{"formula": "rhombohedral SrBiO3", "sg": "R3, rhombohedral", "xc": "r2SCAN", "remark": "signs depend on the cell's orientation", "piezoelectric polarisation per unit strain, e11 [C m⁻²]": -0.30, "piezoelectric polarisation per unit strain, e14 [C m⁻²]": 0.46, "piezoelectric polarisation per unit strain, e15 [C m⁻²]": -0.05, "piezoelectric polarisation per unit strain, e22 [C m⁻²]": 1.05, "piezoelectric polarisation per unit strain, e31 [C m⁻²]": 0.43, "piezoelectric polarisation per unit strain, e33 [C m⁻²]": 0.50}
{"formula": "monoclinic indium(III) nitrate", "sg": "Cc, monoclinic", "xc": "r2SCAN", "remark": "signs depend on the cell's orientation", "piezoelectric polarisation per unit strain, e11 [C m⁻²]": 0.25, "piezoelectric polarisation per unit strain, e12 [C m⁻²]": -0.06, "piezoelectric polarisation per unit strain, e13 [C m⁻²]": 0.19, "piezoelectric polarisation per unit strain, e15 [C m⁻²]": 0.26, "piezoelectric polarisation per unit strain, e24 [C m⁻²]": 0.15, "piezoelectric polarisation per unit strain, e26 [C m⁻²]": -0.06}
{"formula": "orthorhombic Li2SnTeO6", "sg": "Pnn2, orthorhombic", "xc": "r2SCAN", "remark": "signs depend on the cell's orientation", "piezoelectric polarisation per unit strain, e15 [C m⁻²]": 0.05, "piezoelectric polarisation per unit strain, e24 [C m⁻²]": 0.54, "piezoelectric polarisation per unit strain, e31 [C m⁻²]": -0.08, "piezoelectric polarisation per unit strain, e32 [C m⁻²]": 0.43, "piezoelectric polarisation per unit strain, e33 [C m⁻²]": -0.17}
{"formula": "Sr3CaMn2O8", "sg": "P4mm", "xc": "r2SCAN+U and HSE06", "remark": "signs depend on the cell's orientation", "piezoelectric polarisation per unit strain, e15 [C m⁻²]": 0.30, "piezoelectric polarisation per unit strain, e31 [C m⁻²]": -0.04, "piezoelectric polarisation per unit strain, e33 [C m⁻²]": -0.25}